DD-r2SCAN predicts that a tantalum-on-hafnium substitution in HfZrO4 in Pc (total magnetic moment 0 μB for q = +1 and 1 μB for q = 0) (remark: the carrier changes its orbital on the way; from an extrapolated curve; such barriers missed their lab check, and real ones can be far lower) has a classical e⁻ capture barrier (CCD curve crossing, q_initial = +1) of 0.05 eV.

binary-encounter-Bethe (BEB) theory on G0W0 levels//ωB97X-D3(BJ) predicts that gaseous SeMe(vinyl) (name: methyl(vinyl)selenium) (remark: not checked against measurements) has an electron-impact ionisation rate coefficient for Maxwellian electrons at kT = 2 eV of 6.5e-16 m³/s, an electron-impact ionisation rate coefficient for Maxwellian electrons at kT = 3 eV of 4.1e-15 m³/s, an electron-impact ionisation rate coefficient for Maxwellian electrons at kT = 5 eV of 2.2e-14 m³/s and an electron-impact ionisation rate coefficient for Maxwellian electrons at kT = 10 eV of 1e-13 m³/s.

PW6B95-D3(BJ)//ωB97X-D3(BJ) predicts that gas-phase abstraction from ZrF4 by GeH3 to form ZrF3 and GeH3F (remark: the same calculation in ωB97M-V missed its lab check on activation energies; the saddle lies below the separated products) has an enthalpy of activation at 298 K (doublet pathway, from separated reactants) of 75.1 kJ mol⁻¹.

rev-vdW-DF2//r2SCAN+rVV10 gives the reaction O(surface) + 2 HF(g) → 2 F(surface) + H2O(g) on F-substituted rutile GeO2(110) (initially bare, 3.7 O/nm² replaced, 2 F per O) (1.07 nm² supercell) (remark: not checked against measurements; sensitive to the slab's thickness) a mean ΔE_rxn from zero up to this coverage of -1.12 eV and a coverage-averaged reaction energy, 2.8 nm⁻² → this coverage of -0.69 eV.